Computed values

Task: estimate the TM result for GaAlNiIr2Zr3Mg (Pm) (remark: doubtful: it includes the strain energy of another functional's geometry).
Answer: ΔE_mix vs. Amm2 MgZr3Ir2NiAl2 and Amm2 MgZr3Ir2NiGa2 -1.083 meV/atom